Formula	Space group	Functional	Atomic volume [Å3/atom]
AlScSiO$_{5}$	#14	r²SCAN	11.3
GaTiN2	R-3m	r²SCAN	9.5
Al$_{2}$FeMn	#139	r²SCAN	13.3
Mo$_{4}$NbZr$_{3}$N$_{8}$	#6	r²SCAN	10.8
Ca$_{3}$As$_{2}$	#167	r²SCAN	31.1
CSb$_{3}$	#12	r2SCAN+rVV10	28.9
Sn$_{2}$NbTi	#6	r²SCAN	20.1
MgCd2FeSn2O8	P2221	r2SCAN+U	12.8
ZnPd$_{11}$Ni$_{4}$Se$_{2}$	#123	r²SCAN	14.8
PtBi$_{2}$O$_{6}$	#163	r2SCAN+rVV10	13.8
PNTe	#63	r2SCAN+rVV10	24.5
BiTeF	#160	r2SCAN+rVV10	27.0